Within r2SCAN, the Ca-Cu-Sn compound CaCu8Sn3 (P3m1, no. 156) is found to have an electronic density of states at the Fermi level N(EF) of 0.28 per eV per atom.
Within r2SCAN, Ag5SbS6 (C2/m, no. 12) is found to have an electronic density of states at the Fermi level N(EF) of 0.44 per eV per atom.
Within r2SCAN, the Zr-Cu-Zn compound ZrCu2Zn10 (Fmmm, no. 69) is found to have an electronic density of states at the Fermi level N(EF) of 0.24 per eV per atom.
the Fe-Zn-Al compound Fe3ZnAl4 (P4/mmm, no. 123) was studied in r2SCAN, where its electronic density of states at the Fermi level N(EF) equals 0.45 per eV per atom.
Within r2SCAN+rVV10, Y3Se (yttrium selenide) (P-6m2, no. 187) is found to have an electronic density of states at the Fermi level N(EF) of 0.64 per eV per atom.
the Cu-Au-Zn compound Cu3Au3Zn2 (Immm, no. 71) was studied in r2SCAN, where its electronic density of states at the Fermi level N(EF) equals 0.23 per eV per atom.
Within r2SCAN, Ni5ZnAl6 (Cmmm) is found to have an electronic density of states at the Fermi level N(EF) of 0.29 per eV per atom.
Within r2SCAN, LiO2 (Immm) is found to have an electronic density of states at the Fermi level N(EF) of 0.33 per eV per atom.
Mg2RhGe2 (C2/m) was studied in r2SCAN, where its electronic density of states at the Fermi level N(EF) equals 0.26 per eV per atom.
Within r2SCAN, Sc4Rh2Ag (R-3m) is found to have an electronic density of states at the Fermi level N(EF) of 0.59 per eV per atom.
the Pt-In-Ga compound Pt3In2Ga2 (C2/m, no. 12) was studied in r2SCAN, where its electronic density of states at the Fermi level N(EF) equals 0.30 per eV per atom.
Sr2Ag12Al5 (R-3m) was studied in r2SCAN, where its electronic density of states at the Fermi level N(EF) equals 0.28 per eV per atom.